PBEsol gives oxygen as an impurity at the asymmetrical 22° (10 -9 -1 7)//(5 -11 6 7) boundary in h.c.p. ruthenium (lowest-energy structure located, 3.37 solutes per nm²) (remark: not checked against measurements; a lower structure may exist) a segregation energy from its most stable site in bulk Ru (negative if bound) (mean per solute atom) of -2.55 eV.

rev-vdW-DF2 gives the reaction MoO(acac)2* → MoO(acac)* + acac* on Mo(110) (acac: acetylacetonate) (remark: this method puts whole depositions too far uphill) a reaction energy (each species adsorbed separately) of -0.81 eV.

r2SCAN-D4/SMD//B3LYP-D4 with no outer waters gives [Cd(H₂O)₇]²⁺ + H₃SiO₄⁻ = [Cd(H₃SiO₄)(H₂O)₅]⁺ + 2 H₂O (aqueous) (ligand, in any protonation state: silicate) (remark: the same calculation in ωB97M-V/SMD missed its lab check; the method's mean absolute error on like measurements is 8.8 log units) a log10 of the binding constant at 25 °C of 9.4.

r2SCAN-D4//ωB97X-D3(BJ) predicts that the Mo(CO)₃⁻ + PF₃ channel of dissociative attachment to Mo(CO)₃(PF₃) in the gas phase (remark: not checked against measurements) has a thermochemical threshold energy at 0 K of 0.12 eV.

transition-state theory on r2SCAN+rVV10 gives the reaction O-H* + Ru(EtCp)(dmpd) → O-Ru(EtCp)* + Hdmpd (Ru(EtCp)(dmpd) = (2,4-dimethylpentadienyl)(ethylcyclopentadienyl)ruthenium) at a full inhibitor layer of trimethoxy(propyl)silane (bound by Si(nPr)(OMe)3 + H* → SiC5H13O2* + CH4O; 2.8 per nm²) on non-crystalline SiO₂ with 4.1 surface OH groups per square nanometer (1.45 nm² supercell, gas pressure 10 Pa) (remark: not checked against measurements; from a constrained structure, not a true saddle; one patch of a glass that a learned potential made; the slab has a lower form; with estimated vibrations) a Arrhenius activation energy of the reaction from the adsorbed state (250 °C) of 3.98 eV, a log10 of the prefactor of the reaction from the adsorbed state in s⁻¹ (250 °C) of 13.4, a log10 of the rate constant of the reaction from the adsorbed state in s⁻¹ (250 °C) of -25.0 and a log10 of the reaction probability per collision (250 °C) of -38.8.

r2SCAN with HSE06 band edges gives interstitial Co in ZrO2 [Pca21] (in the growth that favours it most, with chemical potentials relative to the elements of 0 eV for Co) (remark: a lower state may be missing; not checked against measurements) a formation energy with Fermi level in mid gap of 2.53 eV.

a collision-limit estimate on ωB97M-V//PBE0-D3(BJ) with Lindemann falloff predicts that the gas-phase reaction CH3NHCH2CH2N(CH3)CH3 → CH3N(CH2)CH3 + CH3NHCH2 (remark: not checked against measurements) has a log10 of an upper bound on the rate constant in s⁻¹ (300 °C, in 100 Pa of N2) of -6.3.

r2SCAN+rVV10//rev-vdW-DF2 predicts that tetragonal Zr₂Si [I4/mcm] (remark: not checked against measurements) has a harmonic free energy of formation at 200 °C of -0.831 eV/atom, a harmonic free energy of formation at 300 °C of -0.825 eV/atom and a harmonic free energy of formation at 400 °C of -0.820 eV/atom.